Compound; Theory; Remark; Result
crystalline Ti3MoN4 in contact with a-Al2O3, interfacial oxygen 2 nm⁻²; r2SCAN meta-GGA; a learned potential made the glass; "work function of the separated electrode 4.651 eV; work of separation with slabs frozen at the interface geometry 2.687 J m-2"
largely disordered LuV in contact with a-ZrO2, interfacial oxygen 4.5 nm⁻²; r2SCAN meta-GGA; a learned potential made the glass; work function of the separated electrode 3.207 eV
largely disordered NiZr in contact with a-HfSiO4, interfacial oxygen 2 nm⁻²; r2SCAN meta-GGA; a learned potential made the glass; "work function of the separated electrode 3.416 eV; work of separation with slabs frozen at the interface geometry 2.807 J m-2"
TaTi in contact with a-Al2O3; r2SCAN meta-GGA; a learned potential made the glass; "work function of the separated electrode 3.558 eV; work of separation with slabs frozen at the interface geometry 3.443 J m-2"